Simulation summary

Sr$_{3}$Ni$_{2}$CmO$_{8}$ in Amm2 / r²SCAN+U / net magnetisation 8 μB per formula unit / magnetic polarization J 0.53 T / spin polarisation at the Fermi level 100 %
Cm2Cl3 in C2/m / r²SCAN+rVV10 / net magnetisation 0.00 μB per formula unit
NaCr$_{2}$CmO$_{8}$ in I$\bar{4}$m2 / r²SCAN / net magnetisation 0.00 μB per formula unit
BaCoCm$_{2}$S$_{5}$ in I4/mcm / r²SCAN / net magnetisation 0.00 μB per formula unit
BaCuCm$_{2}$O$_{5}$ in P4/mbm / r²SCAN+U / net magnetisation 0.00 μB per formula unit
CmVS3 in Pnma / r²SCAN / net magnetisation 5 μB per formula unit / magnetic polarization J 0.62 T
TlBa$_{2}$Cu$_{2}$CmO$_{7}$ in Pmm2 / r²SCAN+U / net magnetisation 0.00 μB per formula unit
AcCmZr2O7 in Imma / r²SCAN / net magnetisation 0.00 μB per formula unit
CmRhIr in Imma / r²SCAN / net magnetisation 6.97 μB per formula unit / magnetic polarization J 1.50 T / spin polarisation at the Fermi level 12 %
CmSiO$_{4}$ in I4$_{1}$/amd / r²SCAN / net magnetisation 6 μB per formula unit / magnetic polarization J 0.91 T / spin polarisation at the Fermi level 100 %
RaCm$_{2}$F$_{8}$ in C2/m / r²SCAN / net magnetisation 0.00 μB per formula unit
CsCmTe2 in R-3m / r²SCAN+rVV10 / net magnetisation 0.00 μB per formula unit
Rb$_{3}$CmV$_{2}$O$_{8}$ in P$\bar{3}$m1 / r²SCAN / net magnetisation 0.00 μB per formula unit
Sr$_{3}$Fe$_{2}$CmO$_{8}$ in Amm2 / r²SCAN+U / net magnetisation 0.00 μB per formula unit
CmS$_{2}$ in P2$_{1}$/c / r²SCAN / net magnetisation 0.00 μB per formula unit
Sr$_{2}$CmMoO$_{6}$ in P2$_{1}$/c / r²SCAN+U / net magnetisation 0.00 μB per formula unit
ScCmGe$_{2}$O$_{7}$ in C2 / r²SCAN / net magnetisation 7 μB per formula unit / magnetic polarization J 0.55 T
KCm(NH$_{2}$)$_{4}$ in C2/c / r²SCAN / net magnetisation 0.00 μB per formula unit
CmH$_{2}$Br in R$\bar{3}$m / r²SCAN+rVV10 / net magnetisation 0.00 μB per formula unit
Na5Cm4Si4O17 in I-4 / r²SCAN / net magnetisation 27 μB per formula unit / magnetic polarization J 0.83 T
Rb$_{2}$Cm$_{3}$O$_{6}$ in C2/m / r²SCAN / net magnetisation 20 μB per formula unit / magnetic polarization J 1.07 T / spin polarisation at the Fermi level 100 %
BaCuFeCmO$_{5}$ in P4mm / r²SCAN+U / net magnetisation 0.00 μB per formula unit
Am$_{2}$CmN$_{3}$ in P$\bar{3}$m1 / r²SCAN / net magnetisation 19 μB per formula unit / magnetic polarization J 2.35 T / spin polarisation at the Fermi level 100 %
LiCm$_{2}$RuO$_{6}$ in P2$_{1}$/c / r²SCAN / net magnetisation 11 μB per formula unit / magnetic polarization J 1.09 T